{"formula": "ScZr₂MgN", "sg": "P4/mmm", "case": "+1.6% biaxial strain in the (001) plane", "xc": "r2SCAN", "density of states within about 0.2 eV of the Fermi level [states/eV per atom]": 0.465, "energy relative to the unstrained cell [meV/atom]": 7.970, "mean in-plane stress, positive in tension [GPa]": 4.162}
{"formula": "Ta₃W₄Ru", "sg": "Pmm2", "xc": "r2SCAN+rVV10", "density of states within about 0.2 eV of the Fermi level [states/eV per atom]": 0.674}
{"formula": "T′-La₂PdO₄", "case": "on the lattice of La2CuO4", "xc": "r2SCAN+rVV10", "density of states within about 0.2 eV of the Fermi level [states/eV per atom]": 0.414}
{"formula": "Co2In2Ge", "sg": "P-3m1", "xc": "rMS-RPBEl", "density of states within about 0.2 eV of the Fermi level [states/eV per atom]": 0.732}
{"formula": "Pt₃TeSe₅", "sg": "P3m1", "xc": "BEEF-vdW", "density of states within about 0.2 eV of the Fermi level [states/eV per atom]": 0.254}
{"formula": "Hf₂RhAu₃", "sg": "P4mm", "xc": "r2SCAN-L", "density of states within about 0.2 eV of the Fermi level [states/eV per atom]": 0.451}
{"formula": "Hf₂S₃Te", "sg": "P3m1", "xc": "LDA", "density of states within about 0.2 eV of the Fermi level [states/eV per atom]": 0.243}
{"formula": "GdIr2Ga2", "sg": "I4/mmm", "case": "+2% uniaxial strain along [001]", "xc": "WC", "density of states within about 0.2 eV of the Fermi level [states/eV per atom]": 0.573, "spin polarisation near the Fermi level [%]": -10.40, "largest spin moment on one atom [μB]": 6.965}
{"formula": "Zr2Se", "sg": "P63/mmc", "case": "+1.5% biaxial strain in the (11-20) plane, other dimensions held", "xc": "TPSS", "density of states within about 0.2 eV of the Fermi level [states/eV per atom]": 0.552}
{"formula": "Y₄AuZn", "sg": "P4/mmm", "xc": "HSE06", "density of states within about 0.2 eV of the Fermi level [states/eV per atom]": 0.789}
{"formula": "TiWIr₆", "sg": "P4/mmm", "xc": "HSE06", "density of states within about 0.2 eV of the Fermi level [states/eV per atom]": 0.211}
{"formula": "ZrPt2", "sg": "Immm", "xc": "HSEsol", "density of states within about 0.2 eV of the Fermi level [states/eV per atom]": 0.414, "mean Fermi velocity [10⁵ m/s]": 4.865}
{"formula": "Sr₂MnO₃", "sg": "Immm", "case": "+1% uniaxial strain along [010]", "xc": "r2SCAN", "density of states within about 0.2 eV of the Fermi level [states/eV per atom]": 0.101, "spin polarisation near the Fermi level [%]": 5.13, "largest spin moment on one atom [μB]": 3.236, "energy relative to the unstrained cell [meV/atom]": 0.852, "uniaxial stress, positive in tension [GPa]": 1.980}
{"formula": "Ta2WCo", "sg": "Fm-3m", "xc": "PBEsol", "density of states within about 0.2 eV of the Fermi level [states/eV per atom]": 0.714, "mean Fermi velocity [10⁵ m/s]": 3.518, "spin polarisation near the Fermi level [%]": 33.05, "shear modulus (Hill average) [GPa]": 99.21, "Young's modulus (Hill average) [GPa]": 261.6, "elastic constant C11 [GPa]": 369.6}
{"formula": "NbRu2", "sg": "I4/mmm", "xc": "HSE06", "density of states within about 0.2 eV of the Fermi level [states/eV per atom]": 0.513, "mean Fermi velocity [10⁵ m/s]": 5.757}
{"formula": "CuAuSn", "sg": "F-43m", "case": "on the lattice of CuInSn", "xc": "r2SCAN+D3(BJ)", "density of states within about 0.2 eV of the Fermi level [states/eV per atom]": 0.369, "mean Fermi velocity [10⁵ m/s]": 11.53}
{"formula": "MgAg₂Zn₃", "sg": "P6/mmm", "xc": "rev-vdW-DF2", "density of states within about 0.2 eV of the Fermi level [states/eV per atom]": 0.303}
{"formula": "SrLaPd2As2", "sg": "P-3m1", "xc": "SCAN", "density of states within about 0.2 eV of the Fermi level [states/eV per atom]": 0.236}
{"formula": "Sn₅Ge₄Si", "sg": "Imm2", "case": "+1.5% shear strain between [001] and [100]", "xc": "PBEsol", "density of states within about 0.2 eV of the Fermi level [states/eV per atom]": 0.096, "energy relative to the unstrained cell [meV/atom]": 0.698, "shear stress [GPa]": 0.528}
{"formula": "Mo₃Ru", "sg": "P4/mmm", "case": "on the lattice of Ta3Ru", "xc": "LDA (VWN)", "density of states within about 0.2 eV of the Fermi level [states/eV per atom]": 1.315, "mean Fermi velocity [10⁵ m/s]": 3.019}
{"formula": "Hf₃C₂N", "sg": "P-3m1", "case": "+5.4% shear strain between [0001] and [1-100]", "xc": "LDA (VWN)", "density of states within about 0.2 eV of the Fermi level [states/eV per atom]": 0.164}
{"formula": "SnCdSeTe", "sg": "P4mm", "xc": "r2SCAN", "density of states within about 0.2 eV of the Fermi level [states/eV per atom]": 0.160, "mean Fermi velocity [10⁵ m/s]": 6.648}
{"formula": "Ru4RhPt", "sg": "P-6m2", "xc": "LDA (VWN)", "density of states within about 0.2 eV of the Fermi level [states/eV per atom]": 1.067}
{"formula": "RuCoAl", "sg": "Cmcm", "xc": "r2SCAN", "density of states within about 0.2 eV of the Fermi level [states/eV per atom]": 0.632, "spin polarisation near the Fermi level [%]": -44.28, "largest spin moment on one atom [μB]": 2.101}